Simulation summary

Ge₂SSe in Pmc2₁, no. 26, +3% biaxial strain in the (001) plane by rev-vdW-DF2 -> maximum first-shell S–neighbour separation r_max 2.519 Å, lattice strain Δd/d0 of the (001) planes -1.407 %
Cd₃ZnS₂Se₂ in Pm, no. 6, -2.4% biaxial strain in the (001) plane by PBEsol -> maximum first-shell S–neighbour separation r_max 2.522 Å, lattice strain Δd/d0 of the (001) planes 2.100 %
Ge₄S₂SeTe in Pm, no. 6, +1% biaxial strain in the (001) plane by rev-vdW-DF2 -> maximum first-shell S–neighbour separation r_max 2.517 Å, lattice strain Δd/d0 of the (001) planes -0.596 %
Pb₆S₃SeTe₂ in P2/m, no. 10, +3% biaxial strain in the (001) plane by PBE -> maximum first-shell S–neighbour separation r_max 3.162 Å, lattice strain Δd/d0 of the (001) planes -3.126 %
CsTlP₂S₆ in Imm2, no. 44 by PBEsol -> maximum first-shell S–neighbour separation r_max 2.148 Å
TaW₃S₈ in Pmm2, no. 25, -2% biaxial strain in the (010) plane by r2SCAN+D3(BJ) -> maximum first-shell S–neighbour separation r_max 2.433 Å, lattice strain Δd/d0 of the (010) planes 0.631 %
mercury thiogallate (HgGa₂S₄) in Ama2, no. 40, -1.2% biaxial strain in the (001) plane by r2SCAN -> maximum first-shell S–neighbour separation r_max 2.538 Å, lattice strain Δd/d0 of the (001) planes 1.350 %
Sn2S3Se in Pmc21, +1.2% uniaxial strain along [010] by PBE+D3(BJ) -> maximum first-shell S–neighbour separation r_max 2.616 Å, mean strain normal to the load axis -0.318 %
Sr2Pb2O3S in Fmm2, +1.6% biaxial strain in the (001) plane by rev-vdW-DF2 -> maximum first-shell S–neighbour separation r_max 2.894 Å, lattice strain Δd/d0 of the (001) planes -2.152 %
HfSnS₄ in P2/m, no. 10, +1.5% biaxial strain in the (100) plane by PBE+D3(BJ) -> maximum first-shell S–neighbour separation r_max 2.640 Å, lattice strain Δd/d0 of the (100) planes -1.541 %
Na₅LiS₆ in Amm2, no. 38, +1.6% biaxial strain in the (010) plane by PBEsol -> maximum first-shell S–neighbour separation r_max 2.165 Å, lattice strain Δd/d0 of the (010) planes -0.997 %
VSnS₄ in Cmmm, no. 65, at 1.5 GPa by PBEsol -> maximum first-shell S–neighbour separation r_max 2.868 Å, ΔV/V0 -1.641 %
WMo₃S₈ in Cm, no. 8, +0.5% uniaxial strain along [001] by PBE+D3(BJ) -> maximum first-shell S–neighbour separation r_max 2.412 Å, mean strain normal to the load axis -0.108 %
Pd2SeS3 in Pc, -0.8% biaxial strain in the (001) plane by rev-vdW-DF2 -> maximum first-shell S–neighbour separation r_max 2.341 Å, lattice strain Δd/d0 of the (001) planes 0.245 %
W₂SSe₃ in P2/m, no. 10, +1% biaxial strain in the (001) plane by PBE+D3(BJ) -> maximum first-shell S–neighbour separation r_max 2.419 Å, lattice strain Δd/d0 of the (001) planes -0.373 %
Cd₄SSeTe₂ in Pm, no. 6, at 2 GPa by PBEsol -> maximum first-shell S–neighbour separation r_max 2.561 Å, ΔV/V0 -3.828 %
NbWMo₂S₈ in Imm2, no. 44, +1% biaxial strain in the (010) plane by r2SCAN+D3(BJ) -> maximum first-shell S–neighbour separation r_max 2.466 Å, lattice strain Δd/d0 of the (010) planes -0.297 %
NbMo2ReS8 in Imm2, +1.5% biaxial strain in the (010) plane by PBE+D3(BJ) -> maximum first-shell S–neighbour separation r_max 2.456 Å, lattice strain Δd/d0 of the (010) planes -0.501 %
Sn₄SSe₂Te in Pmmm, no. 47 by r2SCAN -> maximum first-shell S–neighbour separation r_max 3.047 Å
CsGaS₂-mC16 in C2/c, no. 15, -0.5% uniaxial strain along [010] by PBE -> maximum first-shell S–neighbour separation r_max 2.326 Å, mean strain normal to the load axis 0.134 %
Zn3SSe2 in Cmc21 by r2SCAN -> maximum first-shell S–neighbour separation r_max 2.345 Å
LiHS in Ama2 by PBEsol -> maximum first-shell S–neighbour separation r_max 1.361 Å
W2Mo2SSe7 in Pm, +4.5% biaxial strain in the (001) plane by r2SCAN+D3(BJ) -> maximum first-shell S–neighbour separation r_max 2.453 Å, lattice strain Δd/d0 of the (001) planes -1.807 %
Mo₂S₃Te in Imm2, no. 44, -1.6% uniaxial strain along [100] by PBE+D3(BJ) -> maximum first-shell S–neighbour separation r_max 2.422 Å, mean strain normal to the load axis 0.286 %